{"compound": "Dy2TiO5", "space_group": "Pnma", "method": "r²SCAN", "modulus of rigidity (G) [GPa]": 73.1, "Young's modulus (Y) [GPa]": 189, "Poisson's ratio ν": 0.29, "density [g/cm^3]": 7.04, "incompressibility K [GPa]": 151, "universal anisotropic index": 0.21}
{"compound": "NpYRb₂O₆", "space_group": "Fm3̄m", "method": "r²SCAN", "modulus of rigidity (G) [GPa]": 64.5, "Young's modulus (Y) [GPa]": 163, "Poisson's ratio ν": 0.26, "density [g/cm^3]": 6.20, "incompressibility K [GPa]": 113, "universal anisotropic index": 0.33}
{"compound": "Cu₄Ba₂GeSb₃", "space_group": "P4̄m2", "method": "r²SCAN", "modulus of rigidity (G) [GPa]": 31.4, "Young's modulus (Y) [GPa]": 81.0, "Poisson's ratio ν": 0.29, "density [g/cm^3]": 7.08, "incompressibility K [GPa]": 64.5, "universal anisotropic index": 0.13}
{"compound": "Ag2MgTiSe4", "space_group": "I-4", "method": "r²SCAN+rVV10", "modulus of rigidity (G) [GPa]": 9.5, "Young's modulus (Y) [GPa]": 27.0, "Poisson's ratio ν": 0.42, "density [g/cm^3]": 4.89, "incompressibility K [GPa]": 54.4, "universal anisotropic index": 0.29}